Formula, Case, Method, Remark, Result
"Si(100)-(2×1) with coadsorbed OH and H (one pair per dimer, all OH along one edge of the dimer row)", "band of the Si-H stretch of SiH bonded to three Si (one mode per cell) at the reacting site after the step O-H* + O-HfCl3* → (O)2HfCl2* + HCl (earlier: HfCl4 binds at O-H and loses Cl as HCl), 1.2 nm² cell", GGA-PBEsol, not checked against measurements; the product may have lower forms, IR band intensity per simulation cell (electric field along the surface normal) 8.7 km/mol
α-cristobalite SiO2(101) with 4.9 single silanols per nm², "band of the C-C stretch of CH3 bonded to C (mixed with the rock of CH3 bonded to C; the higher in wavenumber of 2 such; 2 modes per cell) at the reacting site after the step O-H* + Hf(OEt)4 → O-Hf(OEt)3* + EtOH, 1.6 nm² cell", GGA-PBEsol, not checked against measurements; the product may have lower forms, IR band intensity per simulation cell (electric field along the surface normal) 0.1 km/mol
"hydroxylated α-Al2O3(0001), with 15.3 bridging OH per nm²", "band of the bend of OH bonded to two Al (the 2nd highest in wavenumber of 4 such; one mode per cell) at the reacting site after the step O-SiMe3* + AlMe3 → O-AlMe2* + SiMe4 (earlier: SiMe3(NMe2) binds at O-H and loses NMe2 as HNMe2), 1.4 nm² cell", r²SCAN+rVV10, not checked against measurements; the product may have lower forms, IR band intensity per simulation cell (electric field along the surface normal) 33 km/mol
Si₀.₅Ge₀.₅(100)-(2×1):H (one H bonded to each dimer atom), "band of the rock of CH3 bonded to N (mixed with the rock of CH3 bonded to C; the lower in wavenumber of 2 such; 6 modes per cell) at the reacting site after the step Si-H* + Hf(NEtMe)4 → Si-Hf(NEtMe)3* + HNEtMe, 1.2 nm² cell", GGA-PBEsol, "not checked against measurements; one random arrangement of the alloy; the product may have lower forms; rough, from few k-points", "I_IR per cell (in-plane, x + y) 8.3 km/mol"
"Ge(100)-(2×1) with coadsorbed OH and H (one pair per dimer, all OH along one edge of the dimer row)", "band of the torsion of OH bonded to Ge (one mode per cell) at the reacting site after the step O-H* + Hf(NMe2)4 → O-Hf(NMe2)3* + HNMe2, 1.3 nm² cell", r²SCAN+rVV10, not checked against measurements; the product may have lower forms, IR band intensity per simulation cell (electric field along the surface normal) 0.1 km/mol
hydroxylated (1̄11)-oriented monoclinic HfO₂ surface with 2.3 × 10¹⁴ terminal and 2.3 × 10¹⁴ bridging OH per cm², "band of the antisymmetric deformation of CH3 bonded to In (4 modes per cell) at the reacting site after the step O-H* + InMe3 → O-InMe2* + CH4, 1.3 nm² cell", rev-vdW-DF2, not checked against measurements; the product may have lower forms, IR band intensity per simulation cell (electric field along the surface normal) 1.2 km/mol
β-Si3N4(0001) with 6.0 NH2 and 6.0 NH per nm², "band of the Hf-N stretch of N bonded to two C and Hf (mixed with the rock of CH3 bonded to N; one mode per cell) at the reacting site before the step N-Hf(NH2)(NMe2)2* + NH3 → N-Hf(NH2)2(NMe2)* + HNMe2 (earlier: Hf(NMe2)4 binds at N-H and loses NMe2 as HNMe2, then NH3 replaces the grafted group's NMe2 with NH2, releasing HNMe2), 1.5 nm² cell", GGA-PBEsol, "not checked against measurements; rough, from few k-points", "I_IR per cell (in-plane, x + y) 70 km/mol"
bare (0001)-oriented Ru, "band of the rock of CH3 bonded to three Ru (the higher in wavenumber of 2 such; one mode per cell) at the reacting site before the step Me* + H* → CH4 (earlier: CH4 dissociates at a bond to H), 1.0 nm² cell", rev-vdW-DF2, not checked against measurements, IR band intensity per simulation cell (electric field along the surface normal) 0.0 km/mol
amorphous InGaZnO₄ with a surface OH density of 6.9 nm⁻², "band of the Ga-O stretch of O bonded to Ga and Zn (mixed with the motion of the slab's own bonds; Zn-O stretch of O bonded to Ga and Zn; one mode per cell) at the reacting site after the step O-H* + O-ZnEt* → (O)2Zn* + C2H6 (earlier: ZnEt2 binds at O-H and loses Et as C2H6), 1.2 nm² cell", rev-vdW-DF2, "not checked against measurements; one small patch, and a learned potential made the glass; the product may have lower forms", IR band intensity per simulation cell (electric field along the surface normal) 22 km/mol
bare (110)-oriented Mo, "band of the rock of CH3 bonded to N (the 2nd highest in wavenumber of 4 such; one mode per cell) at the reacting site before the step NMe2* → NMe* + CH3* (earlier: NMe2 is adsorbed alone), 1.1 nm² cell", r²SCAN+rVV10, not checked against measurements, IR band intensity per simulation cell (electric field along the surface normal) 0.0 km/mol